Calculated properties

| Formula | System | Functional | Specific surface energy [J m⁻²] |
|---|---|---|---|
| edgarbaileyite (Hg6Si2O7) | (11-1) slab | r2SCAN+rVV10 | 0.61 |